Calculated properties

PBE run on Ga3ScZn2O8 in R-3m, No. 166 finished: mean electron effective mass = 0.25 m_e
LDA run on WHf3O8 in Cmmm, No. 65, (100) slab, 6.8 Å thick film finished: work function = 4.7 eV